HfZrTiSiO8 [I-4]
functional: PBEsol
hole mass (harmonic mean over directions): 2.306 m_e
shear modulus (Hill average): 42.96 GPa
Young's modulus (Hill average): 121.4 GPa
elastic constant C11: 388.4 GPa
elastic constant C12: 223.4 GPa
elastic constant C13: 138.7 GPa